Simulation summary

Formula  Space group  Case  Functional  κ<sub>ph</sub> [W/m·K]  κ<sub>lat</sub> without phonon-isotope scattering [W/m·K]  Lattice thermal conductivity at a grain size of 100 nm [W/m·K]  Lattice thermal diffusivity α<sub>L</sub> [mm²/s]  Volumetric heat capacity at constant volume [MJ/(m³ K)]  Heat-capacity-weighted anharmonic linewidth (% of frequency)
Mg<sub>2</sub>InPN<sub>4</sub>  Pmn2<sub>1</sub>, No. 31  at T = 300 K  DFT-r2SCAN  31  31  9.7  13  2.31  0.58